| Formula | Space group | System | Method | Remark | Result |
|---|---|---|---|---|---|
| single Sb atom on free-standing ML 1H-WSe2 with one empty Se column | - | - | HSE06+rVV10 on r2SCAN+rVV10 geometries | the same calculation in r2SCAN+rVV10 missed its lab check | E_b at the lowest-energy site, relative to the free atom (positive = bound) 3.18 eV; transition-state energy relative to the isolated atom, for passage through the sheet -0.73 eV; energy relative to an adatom on the pristine sheet at its deepest site -2.87 eV; energy at the through-sheet saddle point with respect to an adatom on the defect-free sheet -0.42 eV |
| In adatom on a free-standing 1H-MoS2 monolayer with a nearest-neighbour S divacancy in the top layer | - | - | HSE06+rVV10 on r2SCAN+rVV10 geometries | the same calculation in r2SCAN+rVV10 missed its lab check | E_b at the lowest-energy site, relative to the free atom (positive = bound) 2.84 eV; transition-state energy relative to the isolated atom, for passage through the sheet 1.86 eV; energy relative to an adatom on the pristine sheet at its deepest site -1.35 eV; energy at the through-sheet saddle point with respect to an adatom on the defect-free sheet 3.35 eV |
| 1T-PtSe2 monolayer, free-standing, with one top-side Se point vacancy and one Cd atom | - | - | rev-vdW-DF2 on r2SCAN+rVV10 geometries | the same calculation in r2SCAN+rVV10 missed its lab check | E_b at the lowest-energy site, relative to the free atom (positive = bound) 0.82 eV; transition-state energy relative to the isolated atom, for passage through the sheet 0.92 eV; energy relative to an adatom on the pristine sheet at its deepest site -0.74 eV; energy at the through-sheet saddle point with respect to an adatom on the defect-free sheet 1.00 eV |
| Sr adatom on free-standing graphene with a hexavacancy (one six-membered ring missing) whose 6 rim atoms are replaced by N | - | - | RPBE on r2SCAN+rVV10 geometries | the same calculation in r2SCAN+rVV10 missed its lab check | E_b at the lowest-energy site, relative to the free atom (positive = bound) 6.71 eV; energy relative to an adatom on the pristine sheet at its deepest site -6.35 eV |
| Cu | Fm-3m, cubic | complex of an interstitial B atom and a substitutional Cl_Cu defect, 108-site supercell, 3.97 Å apart, sharing 1 host neighbour, B beside 6 Cu | RPBE on rescaled r2SCAN geometries | not checked against measurements; the lone B has another site of nearly the same energy | binding energy E_b (positive values indicate an attractive interaction) 0.024 eV |
| single Ru atom on freestanding graphene with a V3 defect | - | - | r2SCAN+rVV10 | this method missed its lab check | E_b at the lowest-energy site, relative to the free atom (positive = bound) 8.13 eV; transition-state energy relative to the isolated atom, for passage through the sheet -7.89 eV; energy relative to bulk Ru at its deepest site -1.46 eV; transition-state energy for passing through the sheet, relative to bulk Ru -1.22 eV; energy relative to an adatom on the pristine sheet at its deepest site -6.70 eV; energy at the through-sheet saddle point with respect to an adatom on the defect-free sheet -6.45 eV |
| Sc adatom on suspended graphene with a double vacancy in which 4 of the edge carbons are substituted by O | - | - | HSE06+rVV10 on r2SCAN+rVV10 geometries | the same calculation in r2SCAN+rVV10 missed its lab check | E_b at the lowest-energy site, relative to the free atom (positive = bound) 4.22 eV; transition-state energy relative to the isolated atom, for passage through the sheet -2.85 eV; energy relative to an adatom on the pristine sheet at its deepest site -3.02 eV; energy at the through-sheet saddle point with respect to an adatom on the defect-free sheet -1.65 eV |
| one Na atom on free-standing graphene with a single C vacancy whose 3 rim atoms are replaced by N | - | - | r2SCAN+rVV10 | this method missed its lab check | E_b at the lowest-energy site, relative to the free atom (positive = bound) 3.39 eV; transition-state energy relative to the isolated atom, for passage through the sheet 1.15 eV; energy relative to bulk Na at its deepest site -2.26 eV; transition-state energy for passing through the sheet, relative to bulk Na 2.28 eV; energy relative to an adatom on the pristine sheet at its deepest site -2.47 eV; energy at the through-sheet saddle point with respect to an adatom on the defect-free sheet 2.07 eV |
| one Ta atom on free-standing monolayer h-BN with a divacancy | - | - | r2SCAN+rVV10 | this method missed its lab check | E_b at the lowest-energy site, relative to the free atom (positive = bound) 10.37 eV; transition-state energy relative to the isolated atom, for passage through the sheet -9.45 eV; energy relative to bulk Ta at its deepest site -2.07 eV; transition-state energy for passing through the sheet, relative to bulk Ta -1.15 eV; energy relative to an adatom on the pristine sheet at its deepest site -9.57 eV; energy at the through-sheet saddle point with respect to an adatom on the defect-free sheet -8.65 eV |
| one Rh atom on free-standing monolayer 1H-MoS2 with one S vacancy in the top face, under 4% biaxial tensile strain | - | - | r2SCAN+rVV10 | this method missed its lab check | E_b at the lowest-energy site, relative to the free atom (positive = bound) 5.08 eV; transition-state energy relative to the isolated atom, for passage through the sheet -2.49 eV; energy relative to bulk Rh at its deepest site 0.71 eV; transition-state energy for passing through the sheet, relative to bulk Rh 3.30 eV; energy relative to an adatom on the pristine sheet at its deepest site -1.86 eV; energy at the through-sheet saddle point with respect to an adatom on the defect-free sheet 0.73 eV |
| single Ti adatom on free-standing pristine monolayer 1H-MoS2 under 4% biaxial tensile strain | - | - | rev-vdW-DF2 on r2SCAN+rVV10 geometries | the same calculation in r2SCAN+rVV10 missed its lab check; may not be converged | E_b at the lowest-energy site, relative to the free atom (positive = bound) 2.91 eV; transition-state energy relative to the isolated atom, for passage through the sheet -2.32 eV |
| Al | Fm-3m, cubic | interstitial O paired with Co substituting for Al, 108-site supercell, 2.10 Å apart, sharing no host neighbours, O beside 3 Al | RPBE on rescaled r2SCAN geometries | not checked against measurements; takes r2SCAN's k-mesh correction, which is too large for this functional; too high if the lone guest has a lower state with a moment | binding energy E_b (positive values indicate an attractive interaction) -0.315 eV |
| intermetallic CuAl2 | I4/mcm, tetragonal | pair of O atoms occupying interstitial sites, θ phase structure, 96-site supercell | PBEsol on rescaled r2SCAN geometries | not checked against measurements | binding energy of the lowest-energy configuration found (positive = attractive) 0.394 eV |
| one Ag atom on suspended single-layer h-BN with a 21.8° tilt GB made of 5-7 rings, N-N bonded | - | - | r2SCAN+rVV10 | this method missed its lab check | E_b at the lowest-energy site, relative to the free atom (positive = bound) 0.32 eV; transition-state energy relative to the isolated atom, for passage through the sheet 4.48 eV; energy relative to bulk Ag at its deepest site 2.84 eV; transition-state energy for passing through the sheet, relative to bulk Ag 7.65 eV; energy relative to an adatom on the pristine sheet at its deepest site -0.03 eV; energy at the through-sheet saddle point with respect to an adatom on the defect-free sheet 4.78 eV |
| isolated Cr atom on suspended defect-free graphene, strained 6% biaxially in tension | - | - | rev-vdW-DF2 on r2SCAN+rVV10 geometries | the same calculation in r2SCAN+rVV10 missed its lab check | E_b at the lowest-energy site, relative to the free atom (positive = bound) 0.83 eV; transition-state energy relative to the isolated atom, for passage through the sheet 2.11 eV |
| one Ga atom on a free-standing pristine PtS2 monolayer with the octahedral 1T structure | - | - | HSE06+rVV10 on r2SCAN+rVV10 geometries | the same calculation in r2SCAN+rVV10 missed its lab check | E_b at the lowest-energy site, relative to the free atom (positive = bound) 2.88 eV; transition-state energy relative to the isolated atom, for passage through the sheet 0.66 eV |
| one Ca atom on free-standing graphene with a divacancy rebuilt as three pentagons and three heptagons | - | - | RPBE on r2SCAN+rVV10 geometries | the same calculation in r2SCAN+rVV10 missed its lab check | E_b at the lowest-energy site, relative to the free atom (positive = bound) 2.29 eV; transition-state energy relative to the isolated atom, for passage through the sheet 5.87 eV; energy relative to an adatom on the pristine sheet at its deepest site -1.94 eV; energy at the through-sheet saddle point with respect to an adatom on the defect-free sheet 6.23 eV |
| single In atom on free-standing ML 1T-ZrS2 with a top-bottom S vacancy pair at the shortest possible separation | - | - | HSE06+rVV10 on r2SCAN+rVV10 geometries | the same calculation in r2SCAN+rVV10 missed its lab check; the empty opening is metastable | E_b at the lowest-energy site, relative to the free atom (positive = bound) 2.31 eV; transition-state energy relative to the isolated atom, for passage through the sheet -1.23 eV; energy relative to an adatom on the pristine sheet at its deepest site 0.11 eV; energy at the through-sheet saddle point with respect to an adatom on the defect-free sheet 1.19 eV |
| one Pd atom on free-standing monolayer 1H-MoS2 with two S vacancies, one in each face and as close as they can be, at 6% biaxial tension | - | - | r2SCAN+rVV10 | this method missed its lab check | E_b at the lowest-energy site, relative to the free atom (positive = bound) 4.89 eV; transition-state energy relative to the isolated atom, for passage through the sheet -4.78 eV; energy relative to bulk Pd at its deepest site -0.45 eV; transition-state energy for passing through the sheet, relative to bulk Pd -0.34 eV; energy relative to an adatom on the pristine sheet at its deepest site -1.89 eV; energy at the through-sheet saddle point with respect to an adatom on the defect-free sheet -1.78 eV |
| single Mn atom on unsupported graphene with a 5-7-7-5 Stone-Wales defect | - | - | RPBE on r2SCAN+rVV10 geometries | the same calculation in r2SCAN+rVV10 missed its lab check | E_b at the lowest-energy site, relative to the free atom (positive = bound) 0.44 eV; transition-state energy relative to the isolated atom, for passage through the sheet 2.66 eV; energy relative to an adatom on the pristine sheet at its deepest site -0.68 eV; energy at the through-sheet saddle point with respect to an adatom on the defect-free sheet 2.43 eV |
| Ag | Fm-3m, cubic | pair of substitutional Cu and In atoms on the Ag sublattice, 108-site supercell, 2.87 Å apart, on lattice sites 2.90 Å apart, sharing 4 host neighbours | PBEsol on rescaled r2SCAN geometries | the same calculation in r2SCAN missed its lab check on indium's pairs in Cu and Ag | binding energy E_b (positive values indicate an attractive interaction) 0.022 eV |
| one K atom on suspended single-layer 1H-MoS2 with two adjacent S2 double vacancies, each an empty column | - | - | HSE06+rVV10 on r2SCAN+rVV10 geometries | the same calculation in r2SCAN+rVV10 missed its lab check | E_b at the lowest-energy site, relative to the free atom (positive = bound) 3.39 eV; transition-state energy relative to the isolated atom, for passage through the sheet 1.40 eV; energy relative to an adatom on the pristine sheet at its deepest site -1.47 eV; energy at the through-sheet saddle point with respect to an adatom on the defect-free sheet 3.31 eV |
| single Mo atom on freestanding GaS monolayer with one S vacancy in the top S layer | - | - | r2SCAN+rVV10 | this method missed its lab check | E_b at the lowest-energy site, relative to the free atom (positive = bound) 4.63 eV; transition-state energy relative to the isolated atom, for passage through the sheet -0.39 eV; energy relative to bulk Mo at its deepest site 1.36 eV; transition-state energy for passing through the sheet, relative to bulk Mo 5.60 eV; energy relative to an adatom on the pristine sheet at its deepest site -4.05 eV; energy at the through-sheet saddle point with respect to an adatom on the defect-free sheet 0.18 eV |
| single Na atom on suspended 1H-MoS2 monolayer with three S-column vacancies surrounding a single ring | - | - | HSE06+rVV10 on r2SCAN+rVV10 geometries | the same calculation in r2SCAN+rVV10 missed its lab check | E_b at the lowest-energy site, relative to the free atom (positive = bound) 2.85 eV; transition-state energy relative to the isolated atom, for passage through the sheet 0.88 eV; energy relative to an adatom on the pristine sheet at its deepest site -1.39 eV; energy at the through-sheet saddle point with respect to an adatom on the defect-free sheet 2.35 eV |
| 1T-ZrS2 monolayer, free-standing, with one top-side S point vacancy and one Au atom | - | - | rev-vdW-DF2 on r2SCAN+rVV10 geometries | the same calculation in r2SCAN+rVV10 missed its lab check | E_b at the lowest-energy site, relative to the free atom (positive = bound) 3.93 eV; transition-state energy relative to the isolated atom, for passage through the sheet -1.21 eV; energy relative to an adatom on the pristine sheet at its deepest site -2.39 eV; energy at the through-sheet saddle point with respect to an adatom on the defect-free sheet 0.33 eV |
| one Hf atom on free-standing monolayer h-BN with a four-atom hole (one N and its three neighbours) whose 6 rim atoms each carry one H | - | - | HSE06+rVV10 on r2SCAN+rVV10 geometries | the same calculation in r2SCAN+rVV10 missed its lab check; a lower state that displaces an atom of the sheet isn't counted | E_b at the lowest-energy site, relative to the free atom (positive = bound) 0.89 eV; energy relative to an adatom on the pristine sheet at its deepest site -0.11 eV |
| isolated Pd atom on suspended defect-free graphene, strained 2% biaxially in tension | - | - | rev-vdW-DF2 on r2SCAN+rVV10 geometries | the same calculation in r2SCAN+rVV10 missed its lab check | E_b at the lowest-energy site, relative to the free atom (positive = bound) 1.42 eV; transition-state energy relative to the isolated atom, for passage through the sheet 8.57 eV |
| single Nb atom on freestanding monolayer h-BN with one B vacancy | - | - | HSE06+rVV10 on r2SCAN+rVV10 geometries | the same calculation in r2SCAN+rVV10 missed its lab check | E_b at the lowest-energy site, relative to the free atom (positive = bound) 11.07 eV; transition-state energy relative to the isolated atom, for passage through the sheet -9.57 eV; energy relative to an adatom on the pristine sheet at its deepest site -10.15 eV; energy at the through-sheet saddle point with respect to an adatom on the defect-free sheet -8.65 eV |
| one Sr atom on free-standing monolayer h-BN with a 21.8° tilt boundary of pentagons and heptagons, with B-B bonds | - | - | r2SCAN+rVV10 | this method missed its lab check | E_b at the lowest-energy site, relative to the free atom (positive = bound) 0.69 eV; transition-state energy relative to the isolated atom, for passage through the sheet 5.98 eV; energy relative to bulk Sr at its deepest site 1.29 eV; transition-state energy for passing through the sheet, relative to bulk Sr 7.96 eV; energy relative to an adatom on the pristine sheet at its deepest site -0.46 eV; energy at the through-sheet saddle point with respect to an adatom on the defect-free sheet 6.20 eV |
| 1T-HfS2 monolayer, free-standing, with one top-side S point vacancy and one Mo atom | - | - | r2SCAN+rVV10 | this method missed its lab check | E_b at the lowest-energy site, relative to the free atom (positive = bound) 3.69 eV; transition-state energy relative to the isolated atom, for passage through the sheet -0.79 eV; energy relative to bulk Mo at its deepest site 2.30 eV; transition-state energy for passing through the sheet, relative to bulk Mo 5.20 eV; energy relative to an adatom on the pristine sheet at its deepest site -0.63 eV; energy at the through-sheet saddle point with respect to an adatom on the defect-free sheet 2.27 eV |
| one Hf atom on free-standing graphene with a six-atom hole (one ring) whose 6 rim atoms each carry one H | - | - | rev-vdW-DF2 on r2SCAN+rVV10 geometries | the same calculation in r2SCAN+rVV10 missed its lab check; a lower state that displaces an atom of the sheet isn't counted | E_b at the lowest-energy site, relative to the free atom (positive = bound) 2.19 eV; energy relative to an adatom on the pristine sheet at its deepest site -0.57 eV |
| one Mo atom on free-standing monolayer 1H-MoS2 with Nb in place of one Mo | - | - | HSE06+rVV10 on r2SCAN+rVV10 geometries | the same calculation in r2SCAN+rVV10 missed its lab check; a lower state that displaces an atom of the sheet isn't counted | E_b at the lowest-energy site, relative to the free atom (positive = bound) 3.07 eV; energy relative to an adatom on the pristine sheet at its deepest site -1.86 eV |